Simulation summary

| Crystal | Theory | Equilibrium charge state at midgap [e] |
|---|---|---|
| copper atom replacing molybdenum in a free-standing 2H-MoS2 monolayer | r2SCAN+rVV10 | 0.00 |
| Se interstitial embedded within the layer of free-standing monolayer InSe | rev-vdW-DF2 | 0.00 |
| substitutional point defect F_N in an unsupported h-BN monolayer | rev-vdW-DF2 | 0.00 |
| an adatom of Bi on free-standing monolayer 2H-WSe2 | r2SCAN+rVV10 | 0.00 |